DFT results

* F-43m BN(110) on Im-3m Mo(110): r2SCAN+rVV10 (remark: an idealized interface; this method failed its lab check) inverse interface capacitance with relaxed ions -1.7 m²/F, added equivalent oxide thickness with relaxed ions -0.6 Å
* film of Ca(OH)$_2$ (0001) on 1L InSe: r2SCAN+rVV10 (remark: an idealized interface; this method failed its lab check) inverse interface capacitance with relaxed ions 8.8 m²/F, added equivalent oxide thickness with relaxed ions 3.0 Å
* R-3c Al2O3(0001) on Fm-3m Al(111): r2SCAN+rVV10 (remark: an idealized interface; this method failed its lab check) inverse interface capacitance with relaxed ions -0.6 m²/F, added equivalent oxide thickness with relaxed ions -0.2 Å
* film of YScO$_3$ (001) on Au (110): r2SCAN+rVV10 (remark: an idealized interface; this method failed its lab check) inverse interface capacitance with relaxed ions 0.2 m²/F, added equivalent oxide thickness with relaxed ions 0.1 Å
* R-3c LaAlO3(10-14), distorted by relaxation, on Fm-3m Al(110): r2SCAN+rVV10 (remark: an idealized interface; this method failed its lab check) inverse interface capacitance with relaxed ions 0.4 m²/F, added equivalent oxide thickness with relaxed ions 0.1 Å
* P-3m1 Ca(OH)2(0001) on Im-3m Fe(111): r2SCAN+rVV10 (remark: an idealized interface; this method failed its lab check) inverse interface capacitance with relaxed ions -4.5 m²/F, added equivalent oxide thickness with relaxed ions -1.5 Å
* film of MgO (100) on MoN (10$\bar{1}$0): r2SCAN+rVV10 (remark: an idealized interface; this method failed its lab check) inverse interface capacitance with relaxed ions 0.2 m²/F, added equivalent oxide thickness with relaxed ions 0.1 Å
* P42/nmc HfO2(001), distorted by relaxation, on P63/mmc Ti(0001): r2SCAN+rVV10 (remark: an idealized interface; this method failed its lab check) inverse interface capacitance with relaxed ions -1.3 m²/F, added equivalent oxide thickness with relaxed ions -0.4 Å
* film of CaZrO$_3$ (100) on FeCo (110): r2SCAN+rVV10 (remark: an idealized interface; this method failed its lab check) inverse interface capacitance with relaxed ions -1.0 m²/F, added equivalent oxide thickness with relaxed ions -0.4 Å
* Pnma SrZrO3(010) on Im-3m Fe(100): r2SCAN+rVV10 (remark: it rests on a soft mode; an idealized interface; this method failed its lab check) inverse interface capacitance with relaxed ions -1.1 m²/F, added equivalent oxide thickness with relaxed ions -0.4 Å
* film of BaF$_2$ (111) on Pd (111): r2SCAN+rVV10 (remark: an idealized interface; this method failed its lab check) inverse interface capacitance with relaxed ions -0.7 m²/F, added equivalent oxide thickness with relaxed ions -0.2 Å
* film of YScO$_3$ (100) on Rh (110): r2SCAN+rVV10 (remark: an idealized interface; this method failed its lab check) inverse interface capacitance with relaxed ions 0.3 m²/F, added equivalent oxide thickness with relaxed ions 0.1 Å
* film of SiO$_2$ (001) (I$\bar{4}$2d) on Nb (100): r2SCAN+rVV10 (remark: an idealized interface; this method failed its lab check) inverse interface capacitance with relaxed ions -2.7 m²/F, added equivalent oxide thickness with relaxed ions -0.9 Å
* film of BaZrO$_3$ (110) on CoSi$_2$ (110): r2SCAN+rVV10 (remark: it rests on a soft mode; an idealized interface; this method failed its lab check) inverse interface capacitance with relaxed ions 0.6 m²/F, added equivalent oxide thickness with relaxed ions 0.2 Å
* R-3c LaAlO3(01-12), distorted by relaxation, on Pnma SrRuO3(010): r2SCAN+rVV10 (remark: an idealized interface; this method failed its lab check) inverse interface capacitance with relaxed ions 1.7 m²/F, added equivalent oxide thickness with relaxed ions 0.6 Å
* film of CaZrO$_3$ (100) on Mo (110): r2SCAN+rVV10 (remark: an idealized interface; this method failed its lab check) inverse interface capacitance with relaxed ions -0.7 m²/F, added equivalent oxide thickness with relaxed ions -0.2 Å